First-principles data

| Formula | Case | Functional | Remark | Result |
|---|---|---|---|---|
| gas-phase reaction TiF3(OH) → TiF3 + OH | - | r²SCAN-D4//PBE0-D3(BJ) | not checked against measurements | bond dissociation enthalpy at 298 K 463.9 kJ/mol |
| gas-phase reaction CoCp(C2H4)(CO) → CoCp(C2H4) + CO | - | PBE0-D3(BJ) | this method missed its lab check | bond dissociation enthalpy at 298 K 110.5 kJ/mol; reaction entropy at 298 K and 1 bar 175 J/(mol K) |
| the gas-phase reaction Y(SiH3)3 → Y(SiH3)2 + SiH3 | - | CCSD(T)//PBE0-D3(BJ) | not checked against measurements | bond dissociation enthalpy at 298 K 242.6 kJ/mol |
| the gas-phase reaction BiCl2(OtBu) → BiCl2 + OtBu | - | r²SCAN-D4//PBE0-D3(BJ) | not checked against measurements | bond dissociation enthalpy at 298 K 241.8 kJ/mol |
| the gas-phase reaction Fe(dmap)2 → Fe(dmap) + dmap | dmap: 1-dimethylamino-2-propoxo | r²SCAN-D4//PBE0-D3(BJ) | not checked against measurements; the functionals disagree widely; a ground state's spin is unsure | bond dissociation enthalpy at 298 K 426.4 kJ/mol |
| gas-phase reaction Rh(allyl)(cod) → Rh(allyl) + cod | cod: 1,5-cyclooctadiene | ωB97M(2)//PBE0-D3(BJ) | not checked against measurements | bond dissociation enthalpy at 298 K 316.2 kJ/mol |
| the gas-phase reaction Hf(NMe2)4(NH3) → Hf(NMe2)4 + NH3 | - | ωB97M-V//PBE0-D3(BJ) | not checked against measurements | bond dissociation enthalpy at 298 K 44.2 kJ/mol; Gibbs energy of reaction at 298 K and 1 bar 0.0 kJ/mol; Gibbs energy of reaction at 500 K and 1 bar -29 kJ/mol; Gibbs energy of reaction at 700 K and 1 bar -58 kJ/mol |
| gas-phase reaction TaI5 → TaI4 + I | - | CCSD(T)//PBE0-D3(BJ) | - | bond dissociation enthalpy at 298 K 181.5 kJ/mol |